crystal & case & functional & remark & log10(R_Mo(110)/R_SiO2) for uptake at 150 °C & log10(R_Mo(110)/R_SiO2) for uptake at 250 °C & log10(R_Mo(110)/R_SiO2) for uptake at 350 °C \\
\hline
bare Mo(110) surface relative to amorphous SiO2 with 4.1 OH nm⁻² & initial uptake of bis(cyclopentadienyl)cobalt with no inhibitor, under 10 Pa of precursor & transition-state theory on optB88-vdW//r²SCAN+rVV10 (no better than guessing on published processes) & r2SCAN+rVV10 missed its lab check on sticking probabilities; first steps on ideal surfaces, not a film's selectivity; one patch of a glass that a learned potential made; the slab has a lower form; this approach missed its lab check on selectivity; uptake on Mo(110) may be too high & 7.1 & 5.6 & 4.6 \\